DFT results

According to TASK on r2SCAN geometries, Zn2SnO4 (P4122) with 12.5% of the Zn sites occupied by Ta (3.1×10²¹ cm⁻³) (ordered array of neutral impurities, 6 nearest-neighbor O, pure host's r2SCAN lattice, local symmetry 1, spin-orbit coupling neglected) (remark: not checked against measurements; its carriers are neither clearly free nor bound) has a theoretical centre of gravity of the lowest minority-spin impurity band in the gap above the valence-band edge of 0.25 eV, a theoretical onset of the lowest minority-spin impurity band in the gap relative to E_VBM of 0.12 eV, a theoretical EIB,top − E_VBM for the lowest minority-spin in-gap impurity band of 0.37 eV, an occupancy f of the lowest minority-spin impurity band (IB) in the gap of 100 %, a fraction on Ta of the lowest minority-spin impurity band in the gap of 1 % and a proportion of the lowest in-gap impurity band localised on the neighbours of Ta (minority spin) of 10 %.

At the r²SCAN level, 4H-SiC (P63mc) with N on 0.781% of the Si sites (3.8×10²⁰ cm⁻³) (periodic array of neutral dopants, site beside 4 C (quasi-cubic), at the undoped r2SCAN lattice, site symmetry m, no spin-orbit coupling) (remark: not checked against measurements; another form is close in energy, and other methods may prefer it) shows a theoretical centre of gravity of the lowest minority-spin impurity band in the gap above the valence-band edge of 0.31 eV, a theoretical onset of the lowest minority-spin impurity band in the gap relative to E_VBM of 0.19 eV, a theoretical EIB,top − E_VBM for the lowest minority-spin in-gap impurity band of 0.45 eV, an occupancy f of the lowest minority-spin impurity band (IB) in the gap of 100 %, a fraction on N of the lowest minority-spin impurity band in the gap of 19 % and a proportion of the lowest in-gap impurity band localised on the neighbours of N (minority spin) of 24 %.

At the TASK on r2SCAN geometries level, Mg-substituted 4H-SiC (P63mc, 2.78% of Si atoms replaced, dopant density 1.3×10²¹ cm⁻³) (uncharged dopants in a regular array, each on a quasi-cubic site next to 4 carbon atoms, r2SCAN lattice as before doping, 3m symmetry at the dopant, SOC ignored) (remark: not checked against measurements; another form is close in energy, and other methods may prefer it; the valence band edge is ill-defined) shows a theoretical centre of gravity of the lowest minority-spin impurity band in the gap above the valence-band edge of 0.36 eV, a theoretical onset of the lowest minority-spin impurity band in the gap relative to E_VBM of 0.21 eV, a theoretical EIB,top − E_VBM for the lowest minority-spin in-gap impurity band of 0.72 eV, an occupancy f of the lowest minority-spin impurity band (IB) in the gap of 5.0 %, a fraction on Mg of the lowest minority-spin impurity band in the gap of 5 % and a proportion of the lowest in-gap impurity band localised on the neighbours of Mg (minority spin) of 45 %.